{"compound": "CuAlTe2", "space_group": "I-42d", "method": "r²SCAN", "density ρ [g/cm³]": 5.25, "energy relative to competing phases [meV/atom]": -37, "cohesive energy Ec [eV atom⁻¹]": 3.43, "measured": "density 5.5 g/cm³ (chalcopyrite)"}
{"compound": "BiLaBa", "space_group": "I4/mmm, No. 139", "method": "r2SCAN+rVV10", "density ρ [g/cm³]": 6.79, "energy relative to competing phases [meV/atom]": 25, "cohesive energy Ec [eV atom⁻¹]": 3.95, "DOS(EF) [per eV per atom]": 0.87}
{"compound": "In2TeS4", "space_group": "I4/m", "method": "r²SCAN", "density ρ [g/cm³]": 4.31, "energy relative to competing phases [meV/atom]": 47, "cohesive energy Ec [eV atom⁻¹]": 3.20}
{"compound": "Be₅Fe", "space_group": "F-43m, No. 216", "method": "r²SCAN", "density ρ [g/cm³]": 3.31, "energy relative to competing phases [meV/atom]": 77, "DOS(EF) [per eV per atom]": 0.33, "measured": "Be5Fe (phase not stated): density 3.289 g/cm³ (X-ray density)"}